Computed values

## B2BiCaFeO7 [#35]
r2SCAN results
mean atomic volume: 11.2 Å³ per atom

## Cu3ZnTe4 [I-42m]
r2SCAN+rVV10 results
mean atomic volume: 25.3 Å³ per atom

## La2Mg3Ge3 [C2/m]
r2SCAN results
mean atomic volume: 25.1 Å³ per atom

## STe2Y2 [#62]
r2SCAN+rVV10 results
mean atomic volume: 29.5 Å³ per atom

## IrO4Sn [#109]
r2SCAN+rVV10 results
mean atomic volume: 11.3 Å³ per atom

## Cu2Ge2MoTe5 [P1], no spin
r2SCAN+rVV10 results
mean atomic volume: 26.0 Å³ per atom

## MgSiF6 [R-3]
r2SCAN results
mean atomic volume: 11.2 Å³ per atom

## BLaMn [#129]
r2SCAN+rVV10 results
mean atomic volume: 19.3 Å³ per atom

## Au2GaSi2 [#12]
r2SCAN results
mean atomic volume: 19.1 Å³ per atom

## GeLa2Ru3 [#166]
PBEsol results
mean atomic volume: 18.3 Å³ per atom

## As2FeNiPd2 [#115]
r2SCAN results
mean atomic volume: 14.1 Å³ per atom

## Fe5Pd [#216]
r2SCAN results
mean atomic volume: 12.9 Å³ per atom

## Ba2Ir2S5 [#11]
r2SCAN results
mean atomic volume: 24.0 Å³ per atom

## B4NbO3Sc4 [#164]
r2SCAN results
mean atomic volume: 10.3 Å³ per atom

## Fe3O8Ti2 [#36]
r2SCAN+U results
mean atomic volume: 11.0 Å³ per atom

## Ti3RuGa2Ge3 [P1]
r2SCAN results
mean atomic volume: 16.3 Å³ per atom